DFT results

Formula, Symmetry, Functional, Result, measured
tetragonal MgNiO2, P4/mmm, r2SCAN+U+rVV10 fit to orders, spin-wave bandwidth (total-energy mapping method) 134 meV; Weiss constant from a fit to ordered spin states -535 K; magnon velocity vm by energy-mapping analysis 47.6 km/s, -
monoclinic CrVO4, Cc, r2SCAN+U+rVV10 fit to orders, spin-wave bandwidth (total-energy mapping method) 32 meV; Weiss constant from a fit to ordered spin states 103 K; spin-wave stiffness D from energy mapping 45 meV Å², -
tetragonal CsCrBrCl2, P4/mbm, r2SCAN+U+rVV10 fit to orders, spin-wave bandwidth (total-energy mapping method) 82 meV; Weiss constant from a fit to ordered spin states 319 K; spin-wave stiffness D from energy mapping 175 meV Å², -
CoF2, P42/mnm, r2SCAN+U fit to orders, spin-wave bandwidth (total-energy mapping method) 8 meV; Weiss constant from a fit to ordered spin states -55 K; magnon velocity vm by energy-mapping analysis 2.6 km/s; Néel temperature in the mean-field approximation from a fit to the energies of magnetic configurations 40 K, Curie-Weiss temperature = -50 K (tetragonal)
RbNiFeF6, Pmmm, r2SCAN+U fit to orders, spin-wave bandwidth (total-energy mapping method) 80 meV; Weiss constant from a fit to ordered spin states -357 K; magnon velocity vm by energy-mapping analysis 17.8 km/s; Néel temperature in the mean-field approximation from a fit to the energies of magnetic configurations 379 K, -
orthorhombic KCrBr3, Pnma, r2SCAN fit to orders, spin-wave bandwidth (total-energy mapping method) 89 meV; Weiss constant from a fit to ordered spin states 346 K; spin-wave stiffness D from energy mapping 185 meV Å², -
layered perovskite Rb2MnF4, -, r2SCAN+U fit to orders, spin-wave bandwidth (total-energy mapping method) 8 meV; Weiss constant from a fit to ordered spin states -84 K; magnon velocity vm by energy-mapping analysis 3.8 km/s; Néel temperature in the mean-field approximation from a fit to the energies of magnetic configurations 81 K, -
rhombohedral La2NiMnO6, -, r2SCAN+U fit to orders, spin-wave bandwidth (total-energy mapping method) 184 meV; Weiss constant from a fit to ordered spin states 340 K; spin-wave stiffness D from energy mapping 152 meV Å², "LaMn0.5Ni0.5O3 (alloy, orthorhombic, Pnma): Curie-Weiss temperature = 300 K"
tetragonal Mn3Pd2F10, P42/mnm, r2SCAN+U fit to orders, spin-wave bandwidth (total-energy mapping method) 84 meV; Weiss constant from a fit to ordered spin states -220 K; magnon velocity vm by energy-mapping analysis 3.8 km/s; Néel temperature in the mean-field approximation from a fit to the energies of magnetic configurations 311 K, -